{"formula": "a-InGaZnO (In:Ga:Zn = 1:4:1)", "case": "Zn atom (bonded to 4 O at 1.92 to 2.04 Å), quenched, defect-free, sample ID 6", "xc": "r2SCAN with semicore states", "remark": "such values missed their lab check; a learned potential made the glass", "⁶⁷Zn C_Q [MHz]": -22.7}
{"formula": "In-Zn-O in the amorphous phase (In:Zn at. ratio 2:1)", "case": "Zn atom (bonded to 4 O at 1.93 to 2.08 Å), quenched, defect-free, sample ID 5", "xc": "r2SCAN with semicore states", "remark": "such values missed their lab check; a learned potential made the glass", "⁶⁷Zn C_Q [MHz]": 21.2}
{"formula": "amorphous In-Ga-Zn oxide (In:Ga:Zn = 3:1:1)", "case": "Zn atom (bonded to 4 O; to 5 O without the defect; 2.27 Å from the defect) at an O vacancy (charge +2; the missing O was bonded to 2 In, 1 Ga and 1 Zn; nearest metals Zn at 2.3 Å, In at 2.5 Å, In at 2.7 Å, Ga at 2.9 Å and In at 3.1 Å)", "xc": "LAK on r2SCAN geometries", "remark": "such values missed their lab check; a learned potential made the glass", "⁶⁷Zn C_Q [MHz]": 19.1}
{"formula": "amorphous Ga-Zn oxide (Ga:Zn = 1:5)", "case": "Zn atom (with a share of the trapped electrons; neighbours O at 1.99, 2.00 and 2.19 Å; nearest metal Ga at 2.44 Å; 1.75 Å from the defect) at an O vacancy (charge 0; the missing O was bonded to 1 Ga and 3 Zn; nearest metals Ga at 1.6 Å, Zn at 1.7 Å, Zn at 2.6 Å, Zn at 2.8 Å and Ga at 3.2 Å)", "xc": "r2SCAN meta-GGA", "remark": "such values missed their lab check; a learned potential made the glass", "⁶⁷Zn C_Q [MHz]": 25.7, "quadrupolar asymmetry parameter ηQ": 0.81}
{"formula": "In-Zn-O in the amorphous phase (In:Zn at. ratio 1:1)", "case": "Zn atom (bonded to 4 O at 1.93 to 2.00 Å), quenched, defect-free, sample ID 6", "xc": "r2SCAN with semicore states", "remark": "such values missed their lab check; a learned potential made the glass", "⁶⁷Zn C_Q [MHz]": 20.9}
{"formula": "a-InGaZnO (In:Ga:Zn = 2:1:3)", "case": "Zn atom (bonded to 4 O; 3.98 Å from the defect) (the higher in coupling of 2 such) at an O vacancy (charge +2; the missing O was bonded to 3 In and 1 Zn; nearest metals In at 2.2 Å, Zn at 2.4 Å, In at 2.4 Å, In at 2.5 Å and Zn at 2.8 Å)", "xc": "HSE06 on r2SCAN geometries", "remark": "such values missed their lab check; a learned potential made the glass", "⁶⁷Zn C_Q [MHz]": 40.4}
{"formula": "In-Zn-O in the amorphous phase (In:Zn at. ratio 1:2)", "case": "Zn atom (bonded to 4 O at 1.94 to 2.01 Å) (the lower in coupling of 2 such), quenched, defect-free, sample ID 7", "xc": "LAK on r2SCAN geometries", "remark": "such values missed their lab check; a learned potential made the glass", "⁶⁷Zn C_Q [MHz]": -15.8}
{"formula": "Ga-Zn-O in the amorphous phase (Ga:Zn at. ratio 1:1)", "case": "Zn atom (neighbours O at 1.88, 1.89 and 1.90 Å; nearest metal Zn at 2.80 Å; 2.51 Å from the defect) at an O vacancy (charge +2; the missing O was bonded to 2 Ga and 1 Zn; nearest metals Zn at 2.5 Å, Ga at 2.9 Å, Ga at 2.9 Å, Zn at 2.9 Å and Ga at 3.1 Å)", "xc": "HSE06 on r2SCAN geometries", "remark": "such values missed their lab check; a learned potential made the glass; includes a lasting rearrangement of the glass", "⁶⁷Zn C_Q [MHz]": 52.6, "quadrupolar asymmetry parameter ηQ": 0.40}
{"formula": "a-InGaZnO (In:Ga:Zn = 5:1:6)", "case": "Zn atom (bonded to 4 O; 3.31 Å from the defect) at an O vacancy holding two H (charge 0; as two H on metals; the missing O was bonded to 4 Zn; nearest metals Zn at 1.9 Å, Zn at 1.9 Å, Zn at 1.9 Å, Zn at 2.2 Å and Ga at 3.5 Å)", "xc": "r2SCAN meta-GGA", "remark": "such values missed their lab check; a learned potential made the glass", "⁶⁷Zn C_Q [MHz]": 20.4, "quadrupolar asymmetry parameter ηQ": 0.30}
{"formula": "In-Zn-O in the amorphous phase (In:Zn at. ratio 1:5)", "case": "Zn atom (bonded to 3 O at 1.89 to 1.92 Å), quenched, defect-free, sample ID 3", "xc": "LAK on r2SCAN geometries", "remark": "such values missed their lab check; a learned potential made the glass", "⁶⁷Zn C_Q [MHz]": 54.2}
{"formula": "am-InGaZnO4", "case": "Zn atom (neighbours O at 1.94, 2.01 and 2.04 Å; H at 1.68 Å; nearest metal In at 2.94 Å; 1.68 Å from the defect) at an O vacancy holding one H (charge -1; as H on metal; the missing O was bonded to 3 In and 1 Zn; nearest metals In at 1.7 Å, Zn at 1.7 Å, In at 2.1 Å, In at 2.5 Å and Ga at 3.6 Å)", "xc": "r2SCAN meta-GGA", "remark": "such values missed their lab check; a learned potential made the glass; it may ionize in a larger cell; metals trap two of the electrons, and in HSE06 such forms are almost never as stable as charge +1", "⁶⁷Zn C_Q [MHz]": 12.8, "quadrupolar asymmetry parameter ηQ": 0.54}
{"formula": "Ga-Zn-O in the amorphous phase (Ga:Zn at. ratio 2:1)", "case": "Zn atom (bonded to 4 O; 3.43 Å from the defect) at interstitial H (charge -1; as a hydroxyl; nearest metals Ga at 2.4 Å, Zn at 2.5 Å, Ga at 2.7 Å, Zn at 2.8 Å and Ga at 2.9 Å)", "xc": "HSE06 on r2SCAN geometries", "remark": "such values missed their lab check; a learned potential made the glass; metals trap two of the electrons; includes a lasting rearrangement of the glass", "⁶⁷Zn C_Q [MHz]": -19.0}
{"formula": "amorphous In-Zn oxide (In:Zn = 1:3)", "case": "Zn atom (bonded to 4 O; 3.61 Å from the defect) at interstitial H (charge -1; as H on metal; nearest metals Zn at 1.6 Å, Zn at 1.9 Å, In at 2.2 Å, Zn at 3.0 Å and Zn at 3.1 Å)", "xc": "HSE06 on r2SCAN geometries", "remark": "such values missed their lab check; a learned potential made the glass; usually not the lowest form at this charge", "⁶⁷Zn C_Q [MHz]": 11.1}
{"formula": "a-InGaZnO (In:Ga:Zn = 1:3:2)", "case": "Zn atom (bonded to 4 O at 1.86 to 2.01 Å), quenched, defect-free, sample ID 6", "xc": "r2SCAN with semicore states", "remark": "such values missed their lab check; a learned potential made the glass", "⁶⁷Zn C_Q [MHz]": -23.6}
{"formula": "Ga-Zn-O in the amorphous phase (Ga:Zn at. ratio 1:2)", "case": "Zn atom (bonded to 4 O at 1.88 to 2.12 Å), quenched, defect-free, sample ID 3", "xc": "r2SCAN with semicore states", "remark": "such values missed their lab check; a learned potential made the glass", "⁶⁷Zn C_Q [MHz]": 29.7}
{"formula": "a-InGaZnO (In:Ga:Zn = 2:3:1)", "case": "Zn atom (neighbours O at 2.05, 2.10, 2.12 and 2.14 Å; H at 1.74 Å; nearest metal Ga at 2.87 Å; 1.74 Å from the defect) at interstitial H (charge -1; as H on metal; nearest metals Zn at 1.7 Å, Zn at 2.0 Å, In at 2.4 Å, In at 2.8 Å and Ga at 3.6 Å)", "xc": "LAK on r2SCAN geometries", "remark": "such values missed their lab check; a learned potential made the glass; usually not the lowest form at this charge; includes a lasting rearrangement of the glass", "⁶⁷Zn C_Q [MHz]": 13.1, "quadrupolar asymmetry parameter ηQ": 0.59}
{"formula": "a-InGaZnO (In:Ga:Zn = 1:3:6)", "case": "Zn atom (bonded to 4 O; 3.20 Å from the defect) at an O vacancy with one H 2.3 Å away (charge -1; as H on metal; the missing O was bonded to 1 Ga and 3 Zn; the metals nearest to the vacant site are Ga at 1.5 Å, Zn at 1.7 Å, Zn at 1.7 Å, Zn at 2.6 Å and In at 3.4 Å)", "xc": "HSE06 on r2SCAN geometries", "remark": "such values missed their lab check; a learned potential made the glass; metals trap two of the electrons, and in HSE06 such forms are almost never as stable as charge +1", "⁶⁷Zn C_Q [MHz]": -18.0}
{"formula": "amorphous In-Ga-Zn oxide (In:Ga:Zn = 1:1:4)", "case": "Zn atom (bonded to 4 O; 2.97 Å from the defect) at an O vacancy holding two H (charge 0; as two H on metals; the missing O was bonded to 2 In and 2 Zn; nearest metals In at 2.0 Å, Zn at 2.1 Å, Zn at 2.2 Å, In at 2.9 Å and Ga at 3.1 Å)", "xc": "LAK on r2SCAN geometries", "remark": "such values missed their lab check; a learned potential made the glass", "⁶⁷Zn C_Q [MHz]": 19.4}
{"formula": "amorphous In-Ga-Zn oxide (In:Ga:Zn = 1:2:1)", "case": "Zn atom (bonded to 5 O; to 4 O without the defect; 3.82 Å from the defect) at an O vacancy holding two H (charge 0; as two H on metals; the missing O was bonded to 2 In, 1 Ga and 1 Zn; nearest metals Zn at 2.1 Å, In at 2.2 Å, Ga at 2.3 Å, In at 2.4 Å and In at 3.3 Å)", "xc": "LAK on r2SCAN geometries", "remark": "such values missed their lab check; a learned potential made the glass", "⁶⁷Zn C_Q [MHz]": -24.3}
{"formula": "amorphous In-Ga-Zn oxide (In:Ga:Zn = 1:1:2)", "case": "Zn atom (bonded to 4 O; to 5 O without the defect; 2.33 Å from the defect) at an O vacancy (charge +2; the missing O was bonded to 1 Ga and 3 Zn; nearest metals Zn at 2.1 Å, Zn at 2.3 Å, Ga at 2.9 Å, Zn at 2.9 Å and Zn at 3.4 Å)", "xc": "HSE06 on r2SCAN geometries", "remark": "such values missed their lab check; a learned potential made the glass", "⁶⁷Zn C_Q [MHz]": -17.0}
{"formula": "a-InGaZnO (In:Ga:Zn = 4:1:1)", "case": "Zn atom (bonded to 4 O at 1.92 to 2.07 Å), quenched, defect-free, sample ID 7", "xc": "r2SCAN with semicore states", "remark": "such values missed their lab check; a learned potential made the glass", "⁶⁷Zn C_Q [MHz]": 19.7}